Simulation summary

* Hf5Si4 [P41212], (110) surface: DFT (r2SCAN) γ_surf 1.97 J m⁻²
* LiCu3TiS4 [P-43m], (111) surface: DFT (r2SCAN) (remark: may be polar) γ_surf 0.60 J m⁻²
* Nb4WReB4 (niobium tungsten rhenium boride) [P4/m, tetragonal], (110) slab: DFT (r2SCAN) γ_surf 3.53 J m⁻²
* Ni3PdSi4 (nickel palladium silicide) [P21/m, monoclinic], (011) slab, spin-unpolarized: DFT (r2SCAN) γ_surf 1.71 J m⁻²
* Mg3CdS4 (magnesium cadmium sulfide) [Pmn21, orthorhombic], (100) slab: r²SCAN+rVV10 γ_surf 0.70 J m⁻²
* LaNi4Rh [Cmmm], (010) surface: DFT (r2SCAN) γ_surf 1.73 J m⁻²
* intermetallic MnIrBi4 (001) surface [P21212, orthorhombic]: r²SCAN+rVV10 γ_surf 0.81 J m⁻²
* MgCd2As6O18 (11-23) surface [R-3m, rhombohedral]: r²SCAN+rVV10 γ_surf 1.12 J m⁻²
* Ca2TiO4 (calcium titanium oxide) [Pbam, orthorhombic], (001) slab: DFT (r2SCAN) γ_surf 1.05 J m⁻²
* BaSrCaH2S2 [I4mm], (211) surface: DFT (r2SCAN) γ_surf 0.56 J m⁻²
* Mg3Hg(SO4)4 (110) surface [P-4m2, tetragonal]: DFT (r2SCAN) γ_surf 0.32 J m⁻²
* MnNi2Pt3 [Cmmm], (130) surface: DFT (r2SCAN) γ_surf 2.27 J m⁻²
* LiHf2S4 (lithium hafnium sulfide) [Fd-3m, cubic], (310) slab: r²SCAN+rVV10 γ_surf 0.88 J m⁻²
* CsMgI3 [P63/mmc], (10-10) surface: r²SCAN+rVV10 γ_surf 0.16 J m⁻²
* copper(I) perrhenate (CuReO4) [I41/a, tetragonal], (110) slab: r²SCAN+U+rVV10 γ_surf 0.31 J m⁻²
* intermetallic Ta4NbRe5 (11-20) surface [R-3m, rhombohedral]: DFT (r2SCAN) γ_surf 3.39 J m⁻²
* danburite (CaSi2B2O8), (100) slab: DFT (r2SCAN) γ_surf 0.75 J m⁻²
* intermetallic ScNi3Cu2 (11-26) surface [R3m, rhombohedral], spin-unpolarized: DFT (r2SCAN) γ_surf 2.16 J m⁻²
* MnFe6Si [Pm-3], (210) surface: DFT (r2SCAN) γ_surf 2.15 J m⁻²
* FeCo2Si3 (iron cobalt silicide) [P212121, orthorhombic], (103) slab: DFT (r2SCAN) γ_surf 2.07 J m⁻²
* intermetallic Co5Pt4 (001) surface [Cmcm, orthorhombic]: DFT (r2SCAN) γ_surf 1.31 J m⁻²
* Cs4CdSb4As10 [C2], (20-1) surface: r²SCAN+rVV10 γ_surf 0.17 J m⁻²
* Ba2TiO3(TeO3) [R3], (10-11) surface: DFT (r2SCAN) γ_surf 0.61 J m⁻²
* chalcopyrite BeSiAs2 (102) surface: DFT (r2SCAN) γ_surf 1.05 J m⁻²
* Mg2PtIn [P63/mmc], (20-23) surface: DFT (r2SCAN) γ_surf 1.00 J m⁻²
* SrSnTe2 [Pm], (112) surface: DFT (r2SCAN) γ_surf 0.34 J m⁻²
* intermetallic PdPt3Pb4 (10-2) surface [P21/m, monoclinic]: DFT (r2SCAN) (remark: perhaps lowered by a distortion) γ_surf 0.66 J m⁻²
* KTaO3 [Pm-3m], (100) surface: r²SCAN+rVV10 (remark: may be polar) γ_surf 1.76 J m⁻²
* intermetallic Ba4TiBi4 (110) surface [P-43n, cubic]: r²SCAN+rVV10 γ_surf 0.79 J m⁻²
* BaNd2Ir2H12Te (110) surface [P21/m, monoclinic]: DFT (r2SCAN) γ_surf 0.34 J m⁻²
* intermetallic RaRhAl4 (001) surface [Cmcm, orthorhombic]: DFT (r2SCAN) γ_surf 0.25 J m⁻²
* Ba2CeO4 (barium cerium oxide) [Pbam, orthorhombic], (011) slab: DFT (r2SCAN) γ_surf 0.82 J m⁻²